When Ni₇Ge₂Si (I4/mmm) is calculated with LDA, the calculated Eg is 0.00 eV.

We ran HSE06 on the (110) facet of Ni₃Te₂Se₄ (C2/m) (film 10.8 angstroms in thickness) and found that its calculated Eg is 0.00 eV.